Computed values

Crystal; Space group; Case; measured; Method; Remark; Result
amorphous 3:1:2 indium-gallium-zinc oxide; -; "O atom (bonded to 2 In, 1 Ga and 1 Zn; 3.11 Å from the defect) at an O vacancy (charge 0; the missing O was bonded to 3 In; nearest metals In at 1.8 Å, In at 1.8 Å, In at 2.1 Å, Ga at 3.6 Å and Zn at 3.7 Å)"; -; HSE06 on r2SCAN geometries; "such values missed their lab check; a learned potential made the glass"; quadrupole coupling C_Q of ¹⁷O 4.07 MHz
polar orthorhombic (Pca21) HfO2 with Al on 6.25% of the cation sites and compensating vacancies on 1.56% of the O sites; -; (001) film at +1% biaxial strain, one quasi-random Hf30Al2O63 cell, single domain, axis 1 the long one and 3 along the polarization as counted from fluorite; -; LDA; not checked against measurements; "piezoelectric constant e33 -1.80 C/m²; piezoelectric constant e31 -2.08 C/m²; piezoelectric constant e32 -1.64 C/m²; piezoelectric constant e15 -0.47 C/m²; piezoelectric constant e24 0.82 C/m²"
single gas-phase pair of neutral N atoms; -; lowest-energy electronic solution found, vs. two non-interacting atoms; -; scalar-relativistic MP2; "not checked against measurements; less sure, as one determinant describes the pair poorly"; interaction energy (0.3 Å apart) 519.3 eV
H-covered GaN(0001), strained by −1.5% in its plane; -; reaction H* + H* → H2(g) (recombinative desorption) at two neighbouring top atoms (Ga-H and Ga-H), three out of four top-layer atoms carry H, 1.02 nm² simulation cell; -; transition-state theory on RPBE//r2SCAN+rVV10; r2SCAN+rVV10 missed its lab check on barriers; "log10 of the rate constant of crossing the barrier in s⁻¹ (700 °C) 2.1; log10 of the rate constant of crossing the barrier in s⁻¹ (900 °C) 4.3; log10 of the rate constant of crossing the barrier in s⁻¹ (1100 °C) 5.8"
RuAl; Pm-3m; self-supporting film (orientation (111), thickness 1.81 nm), atomic layers: 21, termination: Al on both faces; -; PBEsol + non-self-consistent spin-orbit coupling on rescaled r2SCAN geometries; -; density of states at the Fermi level 0.844 states/(eV atom)
clean W(110) surface; -; "N atom (in H7NSi3; bonded to 3 Si, and to W of the surface) of reacted trisilylamine (split into H8NSi3 (on W) and H (on W)), surface coverage 0.88 nm⁻²"; -; r2SCAN ΔSCF on r2SCAN+rVV10 geometries; "its lab check passed, but had no case like this; other products may be lower"; core-level N 1s binding energy (from the Fermi level, calibrated to one measured line) 397.37 eV
CHNH_ads → HCN_ads + H_ads on silicon-terminated tetragonal MoSi2(112); -; -; -; harmonic transition-state theory on rev-vdW-DF2; "this method missed its lab check on barriers; the surface itself rearranges"; log10 of the backward rate constant in s⁻¹ (300 °C, per site at unit coverages) 1.0
beta-Si3N4; P63/m; defect pair of a H interstitial and a N-site vacancy, charge state +2, Cs symmetry; -; r2SCAN; -; "mean distance from H to 2 Si neighbours (for the defect's H) 1.761 Å; net spin moment 0 μB"
a-InGaO (In:Ga = 2:1); -; "O atom (bonded to 3 In and 1 Ga; 3.23 Å from the defect) at an O vacancy (charge 0; the missing O was bonded to 1 In and 2 Ga; nearest metals Ga at 2.0 Å, In at 2.1 Å, Ga at 2.3 Å, In at 2.4 Å and In at 3.2 Å)"; -; HSE06 on r2SCAN geometries; "such values missed their lab check; a learned potential made the glass"; quadrupole coupling C_Q of ¹⁷O -2.23 MHz
gas-phase reaction Si(OCH3)3(CH2CH2CH3) + HOSiH2OSiH2OH → Si(OCH3)2(CH2CH2CH3)(OSiH2OSiH2OH) + CH3OH; -; "path: proton relay through the neighboring OH; second reactant: a molecular model of a pair of neighbouring silanols; surface modeled: silica"; -; transition-state theory with Eckart tunneling on ωB97M-V//ωB97X-D3(BJ); "not checked against measurements; the direct proton transfer may be lower"; "log10 of the reaction probability per collision (100 °C, high-pressure limit) -19.8; log10 of the reaction probability per collision (200 °C, high-pressure limit) -17.6; log10 of the reaction probability per collision (300 °C, high-pressure limit) -16.2; log10 of the reaction probability per collision (400 °C, high-pressure limit) -15.2"
freestanding ZrO2 membrane with (100) faces and 6 cation layers, derived from the centrosymmetric Pbcn polymorph; -; indexing cell: 5.0 × 5.6 × 5.2 Å, adsorbates: none; -; r2SCAN+rVV10; "not checked against measurements; the Pbcn crystal isn't quite a minimum; it may have no barrier to the lower form; only metastable"; "surface energy (mean of both faces) 2.3 J/m2; energy relative to the bulk monoclinic (P21/c) phase 829.5 meV per cation; energy above the lowest structure found for this film 181 meV per cation; magnitude of the difference between its faces' vacuum levels 0.03 eV"
sodium interstitial close to the SiO2/Si3N4 interface; -; 2.9 Å into the amorphous SiO2 from interface 2, bonded to 6 O at charge +1; -; HSE06; "one site in one model; shallow levels aren't counted"; stable charge across the gap of amorphous Si3N4 1 e
wurtzite GaN doped with 8.33% B on the cation sites; -; 0 GPa, one Ga44B4N48 quasirandom supercell, lowest of the unconstrained ferroelectric switching paths found, 48 formula units; -; LDA; not checked against measurements; switching barrier 118.1 meV per formula unit
the (42-61) twin boundary in WC-type WC; -; -; -; PBEsol; "not checked against measurements; a lower structure may exist; may not be converged"; work of separation 4.40 J/m²
ZrAl3; I4/mmm; (101) surface, outer planes as cut: Al/Al/Al/Al at depths of 0.0/0.5/1.0/1.5 Å, number 1 by rising energy of 2 such terminations, which differ deeper down, axes: 4.0 × 4.0 × 17.3 Å; ZrAl3 (phase not stated): work function = 3.31 eV (1400 K, approximate); r2SCAN+rVV10//rev-vdW-DF2; not checked against measurements; work function 4.7 eV
loss of H⁺ and H2O from [Ru(C2H7O7P2)(H2O)5]²⁺ to give [Ru(C2H6O7P2)(H2O)4]⁺ in aqueous solution; -; ligand, in any protonation state: 1-hydroxyethane-1,1-diphosphonate; -; r2SCAN-D4/SMD//B3LYP-D4 with no outer waters and a literature proton hydration energy; "the same calculation in ωB97M-V/SMD missed its lab check; the method's mean absolute error on like measurements is 4.0 log units"; pKa at 25 °C -7.3